Simulation summary

r²SCAN run on hexagonal CaNi3Ga2 (P6/mmm) finished: enthalpy of formation = -0.5 eV/atom
HSE run on trigonal Sc2In4O9 (P-3c1) finished: enthalpy of formation = -2.3 eV/atom
r2SCAN+rVV10 run on Hf4RhCu (P4/mmm) finished: enthalpy of formation = -0.4 eV/atom
r²SCAN run on tetragonal LiRuP (P4/nmm) finished: enthalpy of formation = -0.8 eV/atom
r2SCAN+rVV10 run on Y2C electride (R-3m) finished: enthalpy of formation = -0.4 eV/atom
r²SCAN run on cubic Y2O3 (Ia-3), no spin finished: enthalpy of formation = -3.9 eV/atom; vs lab value: Y2O3 (Ia-3): formation enthalpy = -1900 kJ/mol (298 K)
r2SCAN+rVV10 run on orthorhombic Hg2CdSeS2 (Cmc21) finished: enthalpy of formation = -0.4 eV/atom
r2SCAN+rVV10 run on rhombohedral YBi3O6 (R-3) finished: enthalpy of formation = -1.9 eV/atom
r²SCAN run on MgIr2Si (P4/mmm) finished: enthalpy of formation = -0.6 eV/atom
r²SCAN run on cubic Fe2CoSn (F-43m) finished: enthalpy of formation = 0.1 eV/atom
r2SCAN+rVV10 run on Ba16Sn7SiS32 (P1) finished: enthalpy of formation = -1.7 eV/atom
r²SCAN run on Ba2CaUO6 (P21/c) finished: enthalpy of formation = -3.4 eV/atom; vs lab value: Ba2CaUO6 (perovskite type): formation enthalpy = -3295.8 kJ/mol (298.15 K, solution calorimetry)
r²SCAN run on Hf4GaC3 (P63/mmc) finished: enthalpy of formation = -1.0 eV/atom
r2SCAN+rVV10 run on SrPd2Zn2 (I4/mmm) finished: enthalpy of formation = -0.6 eV/atom
r²SCAN run on Hf3PbN (Cmcm) finished: enthalpy of formation = -0.9 eV/atom
r2SCAN+rVV10 run on hexagonal Hg(SH)Cl (P63mc) finished: enthalpy of formation = -0.4 eV/atom
r²SCAN run on α-Ti finished: enthalpy of formation = 0.0 eV/atom
r²SCAN run on monoclinic Mg5Ti13O30 (Pm) finished: enthalpy of formation = -3.3 eV/atom
r²SCAN run on Ge3As2Te6 (R-3m) finished: enthalpy of formation = 0.0 eV/atom
r²SCAN run on monoclinic NaY(PO4)F (C2/m) finished: enthalpy of formation = -3.2 eV/atom
r2SCAN+rVV10 run on rhombohedral C60 polymer (C) (R-3m) finished: enthalpy of formation = 0.4 eV/atom; vs lab value: C (diamond, Fd-3m): formation enthalpy = 1.88 kJ/mol (298 K)
HSEsol run on monoclinic Mg8Sn8Sb15S (C2) finished: enthalpy of formation = -0.2 eV/atom
r²SCAN run on La4Ge7 (C2221) finished: enthalpy of formation = -0.8 eV/atom
r²SCAN run on tetragonal HfNi15Ge4 (P4/mmm) finished: enthalpy of formation = -0.3 eV/atom